First-principles data

Ga2Al2NAs2P (Cm) by MACE-MPA-0 (machine-learned potential) => mixing enthalpy with respect to Cm Ga2Al2NP3 and Cm Ga2Al2NAs3 22.64 meV per atom